First-principles data

monoclinic YSc6InN8 (C2/m), uniaxially strained by +2.4% along [001] / PBE / hole mass (harmonic mean over directions): 0.400 m_e / energy relative to the unstrained cell: 5.399 meV/atom / uniaxial stress, positive in tension: 5.826 GPa
tetragonal ordered HgSe0.5Te0.5 (P-4m2) / PBE (remark: doubtful) / elastic constant C44: 16.76 GPa / Poisson's ratio (Hill average): 0.361 / longitudinal speed of sound in a polycrystal: 2.685 km/s / transverse speed of sound in a polycrystal: 1.250 km/s / elastic Debye temperature: 129.6 K
rhombohedral Y3Ni2Al7 (R-3m) / PBE / lattice constant a: 5.456 Å / lattice constant c: 25.33 Å
1T-PdTe2, uniaxially strained by +2% along [1-100] / PBEsol / mean transverse strain: -0.746 %
orthorhombic ordered ZnGa1.75Al0.25 (Amm2) / rSCAN (remark: doubtful: it includes the strain energy of another functional's geometry) / formation energy: 0.03 eV/atom
orthorhombic ordered WTiSi1.5Ge0.5 (Pmm2), -2% (010) biaxial strain / revPBE / volume: 14.9 Å³/atom
cubic AgNi2Sn (Fm-3m) / SevenNet-l3i5 (machine-learned potential) (remark: without LO-TO splitting) / highest zone-center phonon frequency: 185 cm-1
monoclinic ordered Si0.5Ge0.5O2 (P2_1/c), +0.75% (001) biaxial strain / r2SCAN / longest distance from O to its first shell of neighbours: 1.902 Å / strain normal to the (001) plane: -0.403 %